Si(100)(2×1)-Cl, one Cl atop each dimer atom, etch step Cl2(g) → Cl (near the surface, with no covalent bond to it) + Cl (on a further Si), with none of the surface's bonds parted (the first reaction of Cl2 near the Si-Ge back bond of (*Ge)SiCl3; once the site has reacted with 2 Cl2; Ge in place of three of the site's Si neighbours), 1.18 nm² supercell; RPBE//r²SCAN+rVV10 (remark: r2SCAN+rVV10 missed its lab check on barriers; a higher saddle may lie on the way; another bond may react more easily; includes the strain of a crowded layer; the product is barely a minimum); energy barrier for the back reaction: 0.04 eV